With HSE06-D3(BJ)//r2SCAN+rVV10, we obtain for the reaction O-AlCl2* + H2O + H2O → O-AlCl(OH)* + HCl + H2O (co-reactant's ligand exchange; following O-H* + AlCl3 → O-AlCl2* + HCl; the grafted Al is bonded to one O and one OH of the surface) on OH-terminated α-cristobalite SiO2(101), 4.9 single SiOH/nm² (1.63 nm² surface cell) (remark: not checked against measurements) a joint adsorption energy of the two molecules in the pre-reaction state, bound if negative of -1.63 eV, a ΔE_rxn from the separated reactants to the separated products of 0.19 eV, an energy change from separated reactants to products still adsorbed on the surface of -0.63 eV and an E(both gaseous products desorbed) − E(both adsorbed) of 0.82 eV. With r2SCAN+rVV10, we obtain for the etch step (*Si)2(*SiH)SiF + HF(g) + H2O(g) → (*Si)2SiF2 + *SiH2 + H2O(g) (HF breaking the Si-Si dimer bond, with H2O as the proton's relay) on Si(100) 2×1 with both atoms of every dimer bearing one H (1.18 nm² surface cell) (remark: not checked against measurements) a ΔE_co-ads of the two molecules prior to reaction (negative means binding) of -0.83 eV, a ΔE_rxn (separated reactants → separated products) of -1.59 eV, a reaction energy with products still adsorbed, relative to the separated reactants of -1.82 eV and a desorption energy of the gaseous reaction product of 0.23 eV.